Formula; Space group; System; Functional; E_surf [J/m²]
NiSSb(001) surface; P213, cubic; 5.9 Å film; PBEsol; 0.66
CrN3Ti2(10-10) surface; P-3m1, trigonal; 5.1 Å film; MACE-MPA-0 (machine-learned potential); 2.38